Calculated properties

corundum-type V2O3 (R-3c), Mg substituting for V, 6.25% Mg | hybrid DFT (HSE06) | density of states within about 0.4 eV of the Fermi level: 0.147 states/eV per atom | spin polarisation near the Fermi level: 100 % | net spin moment of the cell: 29 μB | largest spin moment on one atom: 1.658 μB
V9Te8 (P1), Nb substituting for V (site 1 of 9), 1 in 18 | DFT (r2SCAN) | density of states within about 0.4 eV of the Fermi level: 0.603 states/eV per atom
Ni2PdCoTe6 (No. 146) | DFT-PBEsol | density of states within about 0.4 eV of the Fermi level: 0.616 states/eV per atom
InSc3O2 (No. 59), neutral In-on-Sc antisite defect (InSc) (12-fold site), 24-atom cell | r2SCAN+rVV10 | density of states within about 0.4 eV of the Fermi level: 0.287 states/eV per atom
Ga2Ni5Si (No. 139), neutral Si-on-Ni antisite defect (SiNi) (next to 8 Ni and 4 Si), 32-atom cell | AM05 (remark: doubtful: the average over energy may be far from the value at the Fermi level itself, and can even change the other way) | density of states within about 0.4 eV of the Fermi level: 0.533 states/eV per atom
IrTiSi (No. 62), neutral Si vacancy (VSi), 24-atom cell | mBEEF (remark: doubtful: the average over energy may be far from the value at the Fermi level itself, and can even change the other way) | density of states within about 0.4 eV of the Fermi level: 0.574 states/eV per atom
MnSbO4 (No. 13) | optB86b-vdW+U+SOC | density of states within about 0.4 eV of the Fermi level: 0.306 states/eV per atom | largest spin moment on one atom: 3.545 μB | largest orbital moment on one atom, in size: 0.017 μB
Pt2Nb3Ti2Ta (No. 5) | DFT-PBEsol | density of states within about 0.4 eV of the Fermi level: 0.770 states/eV per atom | energy of mixing from Ta3Nb3Pt2 and Ti3Nb3Pt2 in the R32 structure: -10.11 meV/atom
SnNiCuAg (No. 166) | v2-sregTM | density of states within about 0.4 eV of the Fermi level: 0.420 states/eV per atom
Pt5W (No. 65), neutral Pt vacancy (VPt) (site 2 of 3), 36-atom cell | DFT-PBEsol | density of states within about 0.4 eV of the Fermi level: 0.858 states/eV per atom
Ti4C2PSe (No. 187) | r2SCAN+SOC | density of states within about 0.4 eV of the Fermi level: 0.410 states/eV per atom
RuPt14Pd (P4/mmm), neutral Pt vacancy (site 1 of 5), 32-atom cell | GAM | density of states within about 0.4 eV of the Fermi level: 1.504 states/eV per atom
Ni3Co2Si10 (No. 139) | DFT-PBEsol | density of states within about 0.4 eV of the Fermi level: 0.179 states/eV per atom
Ga2RhRu2Mn (No. 12) | DFT (r2SCAN) (remark: not the ground state) | density of states within about 0.4 eV of the Fermi level: 0.545 states/eV per atom | spin polarisation near the Fermi level: 36.22 % | largest spin moment on one atom: 3.606 μB | energy of mixing from MnRh3Ga2 and MnRu3Ga2 in the Cmmm structure: 2.745 meV/atom
D0c AlPt3 | EV93 | density of states within about 0.4 eV of the Fermi level: 0.513 states/eV per atom
SnSi7C2Ge6 (No. 44) | N12 | density of states within about 0.4 eV of the Fermi level: 0.185 states/eV per atom
Al7Ag2La2Sr (No. 12), neutral La-on-Ag antisite defect (LaAg), 36-atom cell | vdW-DF2 | density of states within about 0.4 eV of the Fermi level: 0.464 states/eV per atom
TiCaSb2 (No. 166), Ga incorporated on the Ti sublattice (GaTi), 1 in 7 | HISS | density of states within about 0.4 eV of the Fermi level: 0.226 states/eV per atom
BiHfMg (No. 139) | HISS | density of states within about 0.4 eV of the Fermi level: 0.367 states/eV per atom | shear modulus (Hill average): 34.56 GPa | Young's modulus (Hill average): 88.71 GPa | elastic constant C11: 102.2 GPa | elastic constant C12: 53.61 GPa | elastic constant C13: 43.74 GPa
Rh2Ir3 (No. 139), Co incorporated on the Rh sublattice (CoRh), 1 in 10 | DFT (r2SCAN) | density of states within about 0.4 eV of the Fermi level: 1.052 states/eV per atom | spin polarisation near the Fermi level: 0.49 % | largest spin moment on one atom: 2.087 μB
Sc6PtSn2 (P31m) | DFT (r2SCAN) | density of states within about 0.4 eV of the Fermi level: 1.123 states/eV per atom
Sc3SiC (No. 221), neutral C vacancy (VC), 35-atom cell | DFT-PBEsol | density of states within about 0.4 eV of the Fermi level: 0.583 states/eV per atom
PdPt3CaB (No. 191) | HISS | density of states within about 0.4 eV of the Fermi level: 0.319 states/eV per atom | shear modulus (Hill average): 63.24 GPa | Young's modulus (Hill average): 167.8 GPa | elastic constant C11: 263.9 GPa | elastic constant C12: 116.6 GPa | elastic constant C13: 100.5 GPa
Hf8C4N (No. 166), O incorporated on the C sublattice (OC) (site 1 of 2), 1 in 8 | HSEsol | density of states within about 0.4 eV of the Fermi level: 0.292 states/eV per atom